Computed values

clean Si(100)-p(2×2) surface with asymmetric dimers, Si atom (bonded to 3 C and N) of intact adsorbed SiMe3(NMe2), 0.85 nm⁻² coverage
functional: PBEsol ΔSCF on r2SCAN+rVV10 geometries
remark: its lab check passed, but had no case like this
Si 2p3/2 core-level binding energy (CLBE, from the surface's pre-adsorption vacuum level, aligned to one measured peak): 106.59 eV
ΔEB(Si 2p3/2) relative to the substrate line: 2.25 eV